Computed values

| Formula | Space group | Case | Method | Average nearest-neighbor distance [Å] | Minimum first-shell coordination distance d_min of Ni [Å] | Maximum distance from Ni to its first-shell neighbors [Å] |
|---|---|---|---|---|---|---|
| Sr2NiMoO6 | Fm-3m | +4.5% shear strain between [001] and [110] | PBEsol | 2.081 | 1.997 | 1.998 |